Computed values

crystal; space group; case; theory; remark; total magnetic moment per atom [Bohr magnetons per atom]
Pd2Fe5Mn; #47; biaxially strained by +2% in the (001) plane; r2SCAN; -; 2.42
PtFe3Hf4; #47; ferromagnetically ordered; PBEsol; -; 0.20
V2NiCoSb4; #149; -; PBEsol; doubtful: it relaxed to a cell whose proportions differ from the given one's by over 8%; 0.07
CuFeSbAsS6; #146; -; PBEsol+SOC; -; 0.04
TaCoPd6; P-6m2; -; HSEsol; -; 0.31
NiVO4; C2/m; +3% uniaxial strain along [010]; r²SCAN+rVV10; -; 0.17
Cu3Ti; #221; -; mBEEF; -; 0.50
RhBaTeO6; #149; -; LDA+SOC; -; 0.11
Mn2Li14O9; #147; biaxially strained by +2% in the (0001) plane; PBEsol+U; -; 0.40
Mg2NiO3; P-3m1; -; HSE03; -; 0.33
Gd2B3C2; Cmmm; +1.5% uniaxial strain along [001]; PBEsol; -; 2.03
In4Fe5Mn; #123; -; LDA; -; 1.00